{"formula": "PdZrF₆", "sg": "Fm3̄m", "xc": "DFT-r2SCAN", "mean spins with what they induce (Pd) [μB]": 2}
{"formula": "AgAu₁₂Zn₃", "sg": "P4/mmm", "xc": "DFT-r2SCAN", "colour CIELAB (L*)": 84, "colour CIELAB (a*)": 15, "colour CIELAB (b*)": 16, "colour CIELAB (C*)": 22}